First-principles data

We ran r²SCAN on Ta2NiH3 [#9] (element: Ta) and found that its mean screening shift of the Ta 4f7/2 core level is 0.04 eV.